First-principles data

Task: estimate the DFT-PBEsol result for Ru2P (Pnma) (+1% biaxial strain in the (001) plane).
Answer: distance from ruthenium to the furthest atom in its first coordination sphere 2.526 angstrom and (001) out-of-plane strain -1.153 %

Task: estimate the DFT-PBEsol result for RuPt2NiGe4 (Pm) (-4.5% uniaxial strain along [010]).
Answer: distance from ruthenium to the furthest atom in its first coordination sphere 2.985 angstrom and average transverse strain 1.920 %

Task: estimate the DFT-PBE result for PbRu3O8 (Cmmm).
Answer: distance from ruthenium to the furthest atom in its first coordination sphere 2.031 angstrom

Q: What does DFT-PBEsol give for VRuNb2O8 (Immm) (+2% biaxial strain in the (001) plane) (remark: doubtful)?
A: The distance from ruthenium to the furthest atom in its first coordination sphere is 2.068 angstrom and the (001) out-of-plane strain is -0.907 %.

Q: What does DFT-r2SCAN give for TaRuIrCo (Pmmm) (-1.6% uniaxial strain along [100])?
A: The distance from ruthenium to the furthest atom in its first coordination sphere is 2.724 angstrom and the average transverse strain is 0.627 %.

Task: estimate the DFT-PBEsol result for Ru6Ge2Si (P-6) (+1% biaxial strain in the (0001) plane, other dimensions held) (remark: doubtful).
Answer: distance from ruthenium to the furthest atom in its first coordination sphere 3.010 angstrom

Q: What does DFT-r2SCAN give for TiRuNi2Si8 (P2/m) (at 6 GPa)?
A: The distance from ruthenium to the furthest atom in its first coordination sphere is 2.647 angstrom and the relative volume change is -3.528 %.

Task: estimate the rev-vdW-DF2 result for ordered RuCl1.5Br1.5 (Amm2) (+2% uniaxial strain along [100]).
Answer: distance from ruthenium to the furthest atom in its first coordination sphere 2.491 angstrom and average transverse strain -0.457 %

Task: estimate the DFT-r2SCAN result for Ru3IrO8 (C2/m) (+0.75% biaxial strain in the (001) plane).
Answer: distance from ruthenium to the furthest atom in its first coordination sphere 2.001 angstrom and (001) out-of-plane strain -1.100 %

Q: What does DFT-PBE give for RuMn3O8 (Pm) (-0.8% uniaxial strain along [100]) (remark: not the ground state; doubtful)?
A: The distance from ruthenium to the furthest atom in its first coordination sphere is 2.015 angstrom and the average transverse strain is 0.298 %.